DFT results

With DD-RSH-CAM, we obtain for monoclinic Y2O3 (space group C2/m) (sheared by +3.38% between the [100] and [010] axes) a computed smallest direct gap of 7.235 eV. Measurements on unstrained Y2O3 (Ia-3) find a band gap of 5.6 eV (approximate value).